{"compound": "θ-aluminum(III) oxide", "system": "defect pair of a nitrogen dopant on an oxygen site and a missing aluminum atom, charge -3, spin 1/2, on the Al site with 4 O at a mean 1.77 Å and the O site with 3 Al at a mean 1.83 Å, about Cs symmetry, nucleus: O with 4 Al at 1.80 to 2.03 Å, 2.46 Å from the atom with the most spin, mean of 2 alike", "method": "HSE06", "principal ¹⁷O hyperfine value (smallest in size) [MHz]": -11.8, "principal ¹⁷O hyperfine value (middle in size) [MHz]": -11.9, "principal ¹⁷O hyperfine value (largest in size) [MHz]": -27.5, "core-polarization part of the isotropic ¹⁷O hyperfine coupling [MHz]": 3.58}